Crystal, Symmetry, Method, Remark, Energy of mixing from Sr6S5Se and Sr6Te5Se in the C2/m structure [meV/atom]
Sr6Te3S2Se, C2, optB88-vdW, doubtful: it includes the strain energy of another functional's geometry, 36.78